DFT results

Li2Sn2Se3 in P21/c, (100) surface by r2SCAN+rVV10 => surface energy γ 0.2 J m⁻²
Zn7Si9Sb16 in P-4, no. 81 by DFT (r2SCAN) => volumetric mass density 4.98 g cm⁻³, energy above the lowest-energy combination of other phases 111 meV atom⁻¹, atomisation energy per atom 2.86 eV per atom, density of states at the Fermi level 0.17 per eV per atom
In2GeSe in I-42d, no. 122 by hybrid DFT (HSE06) => atomic volume 30 A^3/atom
Ca3Au4Ga4 intermetallic in Immm, no. 71, (011) facet by DFT (r2SCAN) => work function φ 3.2 eV
AgCuAl2Se4 (silver copper aluminum selenide) in I-42m, no. 121, (105) facet by DFT (r2SCAN) => surface energy γ 0.4 J m⁻²
TaNbC2 (tantalum niobium carbide) in R-3m, no. 166, (10-14) facet by RPBE => DFT-RPBE adsorption energy Ead of molecularly adsorbed NH3 -0.48 eV
digallium pentatelluride in C2/m, no. 12, (001) facet by r2SCAN+rVV10 => ionization potential 5.1 eV
HfTa3N6 (hafnium tantalum nitride) in P21/m, no. 11 by DFT (r2SCAN) => surface energy γ of the lowest-energy face in its most stable termination 1.09 J m⁻², work function of the most stable termination of the lowest-energy surface 4.76 eV